## cesium tetrabromoaluminate in Pnma, no. 62
r2SCAN+rVV10 results
nearest neighbours (Al–Br): 2.30 Å
nearest neighbours (Cs–Br): 3.66 Å

## MnPaP2N6 in C2/c
r2SCAN shifted to the HSE06 gap results
refractive index at 589 nm (at 16° from a): 2.58
refractive index at 589 nm (along b): 2.65
refractive index at 589 nm (at 34° from c): 2.93

## BiNSbSc₄ in Cmcm, no. 63
r2SCAN meta-GGA results
sizes of spin moments (with spin-orbit coupling, Sc): 0.13 μB
net spin moment (with spin-orbit coupling): 1.08 μB per formula unit

## LaVFe₁₁ intermetallic in Imm2, no. 44
r2SCAN meta-GGA results
quadrupole coupling size (V): 3.05 MHz
highest NQR line (V): 0.625 MHz

## La2RhCu3Sn4 in P-4m2
r2SCAN meta-GGA results
states at the Fermi level: 0.46 per eV per atom

## Ti2Mo in C2/m
r2SCAN meta-GGA results
states at the Fermi level: 1.25 per eV per atom

## C₁₉H₁₂O₂S in P1̄, no. 2
r2SCAN+rVV10 results
computed least direct gap: 1.43 eV

## Sr₃Ca intermetallic in P4/mmm, no. 123
r2SCAN meta-GGA results
elastic constant (C11): 22.9 GPa
elastic constant (C12): 3.5 GPa
elastic constant (C13): 11.2 GPa
elastic constant (C33): 16.7 GPa
elastic constant (C44): 9.5 GPa
elastic constant (C66): 2.8 GPa

## gallium chromium oxide Ga₂Cr₄O₉ in P3̄c1, no. 165
r2SCAN+U results
electron effective mass: 3.70 m_e

## Ca5Ga2Ge5 in C2/m
r2SCAN meta-GGA results
plasma frequency: 2.67 eV
rms Fermi velocity: 4.46 ×10⁵ m/s
resistivity times mean free path: 33.9 ×10⁻¹⁶ Ω m²
lowest plasma frequency: 1.27 eV
highest plasma frequency: 3.82 eV
resistivity times mean free path along best axis: 17.1 ×10⁻¹⁶ Ω m²

## Y₆Fe₂In intermetallic in Immm, no. 71
r2SCAN meta-GGA results
electrons per atom (filled shells, Y 4d): 2.1
band centre from the Fermi level (filled shells, Y 4d): -1.34 eV
electrons per atom (filled shells, Fe 3d): 6.8
band centre from the Fermi level (filled shells, Fe 3d): -2.27 eV
electrons per atom (filled shells, In 5s): 1.2
band centre from the Fermi level (filled shells, In 5s): -5.65 eV

## RaSr3Cl8 in I4/mmm
HSE06 hybrid DFT results
computed band gap: 6.50 eV

## As₂CdO₈Th in I4̄m2, no. 119
HSE06 hybrid DFT results
computed band gap: 5.09 eV

## potassium silver cerium bromide K₂AgCeBr₆ in P2₁/c, no. 14
r2SCAN+U results
formation energy: -1.79 eV/atom

## Bi2Fe4O9 in Pbam
r2SCAN+U results
elastic constant (C44): 54.4 GPa
elastic constant (C55): 39.3 GPa
elastic constant (C66): 63.5 GPa

## Sr2InAlO5 in Cmc21
r2SCAN meta-GGA results
nearest neighbours (Al–O): 1.74 Å
nearest neighbours (In–O): 2.10 Å
nearest neighbours (Sr–O): 2.51 Å

## molybdenum dichloride dioxide in Pmm2, no. 25
r2SCAN+rVV10 results
hole mass (along a): 0.76 m_e
hole mass (along b): 2.2 m_e
hole mass (along c): 20 m_e

## Ba₂ClF₇Ni₂ in P2₁/m, no. 11
r2SCAN+U results
formation energy: -3.13 eV/atom

## ZrTiCo intermetallic in Imma, no. 74
r2SCAN meta-GGA results
quadrupole coupling size (Ti): 21.2 MHz
highest NQR line (Ti): 4.54 MHz
field gradient Vzz (Co): -1.81 ×10²¹ V/m²
field gradient's asymmetry (Co): 0.18
quadrupole coupling size (Co): 18.4 MHz
highest NQR line (Co): 3.92 MHz

## CsAgCuCl4 in P21/m
r2SCAN+U+rVV10 results
formation energy: -1.12 eV/atom

## Mg5Ir2 in P63/mmc, 193Ir Mössbauer spectrum
r2SCAN meta-GGA results
mean isomer shift against Ir metal: 0.75 mm/s

## CGeHf₃N in P3̄m1, no. 164
r2SCAN meta-GGA results
mean Bader charge (Hf): 1.78 e
mean Bader charge (Ge): -1.19 e
mean Bader charge (C): -2.15 e
mean Bader charge (N): -2.00 e

## Sc₂Ni₂Au intermetallic in P4/mbm, no. 127
r2SCAN meta-GGA results
formation energy: -0.58 eV/atom

## cesium actinium tantalum oxide Cs₃AcTa₂O₈ in P3̄m1, no. 164
r2SCAN meta-GGA results
formation energy: -2.88 eV/atom